Computed values

1. monoclinic hafnium dioxide, C-for-O substitution next to a Ca-for-Hf substitution, charge +2, on the O site with 3 Hf at 2.04 to 2.14 Å, atom: Ca with 6 O at 2.19 to 2.35 Å and 1 C at 2.52 Å, part of the defect: r²SCAN ΔSCF (remark: such values missed their lab check, which had only other elements) Ca 2p core-level binding energy shift relative to substitutional Ca on the Hf site in charge state -2 1.30 eV, initial-state component of the Ca 2p XPS chemical shift, referenced to calcium substituting for hafnium in the -2 charge state 1.41 eV, final-state relaxation contribution to the Ca 2p BE shift (reference: Ca on the Hf sublattice at charge -2) -0.11 eV
2. the reaction Ir(acac)3* → Ir(acac)2* + acac* on Ir(211) precovered with 2.2 B per nm², 1.82 nm² cell, acac: acetylacetonate: r²SCAN+rVV10//rev-vdW-DF2 (remark: the same calculation in rev-vdW-DF2 missed its lab check on clean surfaces' barriers; DFT didn't follow the whole path) activation energy (E$_{a}$) relative to the adsorbed reactant state 0.77 eV, E$_{TS}$ − E(gas-phase reactant) -2.95 eV
3. MoP (P-6m2), Cl migration by the interstitial mechanism, on the way Cl takes a site of P and pushes that atom out, in the fastest direction, along [001]: RPBE + harmonic transition-state theory on rescaled r²SCAN geometries and vibrations (remark: not checked against measurements; the small cell strains the saddle, raising its energy; one saddle of the network is mostly a move of host atoms, with an assumed prefactor; most of the impurity would be trapped at vacancies, so a measured diffusivity would be lower; reaching this path from the most stable site may cost more) log₁₀[D(100 °C)/(m² s⁻¹)] -38.6, log₁₀[D(400 °C)/(m² s⁻¹)] -23.8, log₁₀[D(800 °C)/(m² s⁻¹)] -16.9, Arrhenius activation energy E$_{a}$ of diffusion at 400 °C 2.46 eV, common logarithm of the diffusion frequency factor D₀ in m²/s at 400 °C -5.4
4. a-InGaZnO$_{4}$ (6.9 OH/nm²), band of the bend of OH bonded to two Zn (mixed with the twist of SiH2 bonded to two O; torsion of OH bonded to Si; the higher in wavenumber of 2 such; one mode per cell) at the reacting site after the step O-SiH2(NEt2)* + H2O → O-SiH2(OH)* + HNEt2 (earlier: SiH2(NEt2)2 binds at O-H and loses NEt2 as HNEt2), lateral cell size 1.2 nm²: rev-vdW-DF2 (remark: not checked against measurements; one small patch, and a learned potential made the glass; the product may have lower forms) infrared intensity per cell for polarization perpendicular to the surface 10 km/mol
5. BN (F-43m): r2SCAN N Bader charge in its NB_4 coordination unit -2.25 e, B Bader charge in its BN_4 coordination unit 2.25 e
6. bare ($\bar{1}$11) surface of monoclinic ZrO$_{2}$, surface O atom (bonded to 3 Zr, and to Mg of the adsorbate; 0.6 Å below the adsorbate-free surface's top heavy atom; one of 2 alike) beside intact adsorbed MgCp2, surface coverage 0.75 nm⁻²: PBEsol ΔSCF on r²SCAN+rVV10 geometries (remark: its lab check passed, but had no case like this; partly dissociated, with a bond stretched by over 18%) BE(O 1s) relative to E$_{vac}$ of the surface prior to adsorption (single-line experimental calibration) 535.02 eV, O 1s BE shift from the substrate signal -0.31 eV
7. ordered Ga$_{0.75}$Al$_{0.25}$P (P$\bar{4}$3m, #215), Sr-for-Ga substitution, ordered alloy, elemental reference states for all atomic chemical potentials: HSE06 (remark: not checked against measurements) defect formation energy E^f for a mid-gap Fermi level 1.62 eV, favored charge state for the Fermi level at the gap center -1 e, ΔE$_{f}$(q = 0) with the Fermi energy at the VBM 2.18 eV, ΔE$_{f}$(q = -1) with the Fermi energy at the VBM 2.76 eV
8. B-tantalum(V) oxide, Co-for-Ta substitution: HSE06 (remark: this method missed its lab check on levels) 0–0 transition energy for hole capture starting from charge state -3 2.46 eV, Franck-Condon shift d$_{FC}$ for capture of a hole by a center of charge -3 0.85 eV, mean phonon energy of the q → q + 1 hole-capture transition with q = -3 87 meV, lower-bound Huang-Rhys factor for capture of a hole by the defect with charge -3 9.8, classical activation barrier to radiationless hole capture at a centre of charge -3 0.76 eV, free-to-bound emission peak (radiative hole capture, initial q = -3) 1.61 eV
9. ordered Hf$_{0.5}$Zr$_{0.5}$O$_{2}$ (Pc, #7), Al-for-Hf substitution next to a W-for-Hf substitution, polar orthorhombic phase, Hf and Zr in alternate (001) planes, charge +1, atom: W with 7 O at 1.84 to 2.24 Å, part of the defect: r²SCAN ΔSCF (remark: such values missed their lab check, which had only other elements) W 4f core-level binding energy shift relative to substitutional W on the Hf site in charge state +2 -0.32 eV, initial-state component of the W 4f XPS chemical shift, referenced to tungsten substituting for hafnium in the +2 charge state -0.35 eV, final-state relaxation contribution to the W 4f BE shift (reference: W on the Hf sublattice at charge +2) 0.03 eV
10. amorphous TiSi2O6, one triplet O2 molecule, at one cell's lowest site, centred 2.61 Å from the nearest atom of the undisturbed glass, closest contact O to Ti 2.57 Å: r²SCAN on r²SCAN+rVV10 geometries (remark: not checked against measurements; a learned potential made the glass; the search can miss sites where the gas takes an electron or reacts) solution energy (relative to the free gas, negative if bound) 0.01 eV
11. H_i in a-In-W-Zn-O (In:W:Zn = 3:1:2), mean over sites, Fermi level at the conduction band minimum, against ½H$_{2}$: r2SCAN (remark: a learned potential made the glass; not checked against measurements; single trapped electrons weren't searched, and may be lower in hybrids) charged-state formation energy (q = +1) -0.52 eV, charged-state formation energy (q = -1) -0.04 eV, defect formation energy for q = -1, with only the hydride counted at q = -1 0.48 eV
12. cassiterite (stannic oxide), Re-for-Sn substitution, spin state with total moment 0 μB for defect charge +3 and 1 μB for defect charge +2: r2SCAN (remark: one charge would lose its carrier to a band; such barriers missed their lab check, and real ones can be far lower) classical electron capture barrier at charge +3 from the configuration coordinate diagram 0.43 eV, activation barrier for capture of an electron at charge +3, Marcus model 0.46 eV, classical hole capture barrier at charge +2 from the configuration coordinate diagram 0.30 eV, nonradiative hole capture barrier in the Marcus approximation, charge state +2 before capture 0.30 eV
13. amorphous In-Zn oxide (In:Zn = 1:5), Zn atom (bonded to 4 O; 3.90 Å from the defect) at an O vacancy (charge 0; the missing O was bonded to 4 Zn; nearest metals Zn at 1.7 Å, Zn at 1.8 Å, Zn at 1.9 Å, Zn at 2.1 Å and Zn at 3.2 Å): r2SCAN (remark: such values missed their lab check; a learned potential made the glass; it may ionize in a larger cell; the sign means little, as η is near 1) ⁶⁷Zn quadrupole coupling constant (C_Q) 11.6 MHz, η$_{Q}$ 0.95
14. (Na, In) co-doped layered hexagonal ZnO with 4.17% Na and 4.17% In on the cation sites, layers held flat, cell and ions relaxed to zero stress, single Zn$_{44}$Na$_{2}$In$_{2}$O$_{48}$ SQS cell: r²SCAN+rVV10 (remark: not checked against measurements) total energy relative to the wurtzite structure 84.5 meV per formula unit
15. layered hexagonal GaN alloyed with In (8.33% of the cation sublattice), flat layers imposed, film constrained in plane to the (0001) net of the wurtzite phase, equibiaxial strain 0%, alloy modeled by one Ga$_{44}$In$_{4}$N$_{48}$ SQS: HSE06 on r²SCAN+rVV10 geometries (remark: this method missed its lab check) calculated energy band gap (counting any defect levels) 3.07 eV
16. CH$_{3}$CHCH* → CH$_{3}$CCH* + H* on Rh(100): RPBE//rev-vdW-DF2 (remark: not checked against measurements) ΔE$_{rxn}$ (species adsorbed separately) -0.67 eV